Computed values

Substitutional Ag on the Cu site in Hf₄RhCu in P4/mmm, tetragonal (sublattice concentration 1/4) was studied in MACE-MPA-0 (machine-learned potential), where its energy of substitution equals 0.33 eV. YAu₆Al (010) in C2/m, monoclinic (d_slab = 4.3 Å) was studied in DFT-HSE06 (remark: doubtful), where its average DOS within approximately ±0.2 eV of the Fermi level equals 0.300 states/eV per atom. LiBaGaP₂ (001) in C2/m, monoclinic (d_slab = 8.3 Å) was studied in GAM, where its CBM depth below vacuum equals 2.22 eV. Within DFT-r2SCAN, Mg₃YLu₃Co₂ in Pm, monoclinic is found to have an average nearest-neighbor distance around Y (CN = 2) of 2.653 Å and an average nearest-neighbor distance around Lu (CN = 2) of 2.708 Å. Within DFT-PBEsol, Pd₆InBi₂ in P6̄2m, hexagonal is found to have an incompressibility of 138 GPa. A neutral Si-site vacancy (next to 8 Si, 2 Ti, 1 V and 1 Zr) in ZrTi₂VSi₈ in Amm2, orthorhombic (calculated in a cell of 36 atoms) was studied in DFT-PBEsol, where its average DOS within approximately ±0.4 eV of the Fermi level equals 0.339 states/eV per atom. Within DFT-HSE06, a neutral Al-site vacancy (4-fold site) in BaAgAl₃ in I4mm, tetragonal (25-atom cell, μi = μi(pure element)) (remark: doubtful: it includes the strain energy of another functional's geometry) is found to have a formation energy of 0.92 eV. Within DFT (LDA), substitutional Ni on the Li site in Li₂MgIn in Fm3̄m, cubic (sublattice concentration 1/16) is found to have an average DOS within approximately ±0.4 eV of the Fermi level of 0.299 states/eV per atom. Within r2SCAN+D3(BJ), substitutional Ge on the Sb site (site 2 of 4) in Sb₄SeTe₅ in R3m, rhombohedral (sublattice concentration 1/16) is found to have an energy of substitution of 0.30 eV. Neutral interstitial N in TiNiSi-type YPdAl (24-atom cell, μi = μi(pure element)) was studied in PET-OMAD-S (machine-learned potential), where its formation energy equals -0.89 eV. Within DFT-HSE06, LiTl₂GaF₆ in P3̄m1, trigonal is found to have a cell length a of 6.036 Å, a unit cell dimension c of 5.084 Å, a mass per unit volume of 6.206 g cm⁻³, a mean nearest-neighbour (NN) spacing of 2.137 Å and a shortest interatomic contact of 1.897 Å. Within optB88-vdW, a neutral Sr-site vacancy in Sr₂LaSbO₆ in P2₁/c, monoclinic (40-atom cell, μi = μi(pure element)) (remark: doubtful: it includes the strain energy of another functional's geometry) is found to have a formation energy of 9.17 eV. Ti substituting for In in Ni3In in P63/mmc (1 in 6) was studied in BEEF-vdW, where its average DOS within approximately ±0.4 eV of the Fermi level equals 1.134 states/eV per atom, its spin polarisation in the vicinity of the Fermi level equals -9.19 %, its net spin magnetisation per cell equals 1.283 μB and its largest local magnetic moment (spin contribution) equals 0.089 μB. Nb₅Mo₃ in P4/mmm, tetragonal was studied in SevenNet-0 (machine-learned potential), where its volume equals 17.4 Å³ per atom. Within BEEF-vdW, a neutral In vacancy (8-fold site) in Ag7In6 in R-3m (26-atom cell, Ag-rich) (remark: doubtful: it includes the strain energy of another functional's geometry) is found to have a formation energy of 0.07 eV. Within DFT-PBEsol, the (010) surface of Cu2HgSnS4 in Pmn21 (13.4 Å film) is found to have an electron work function of 5.17 eV.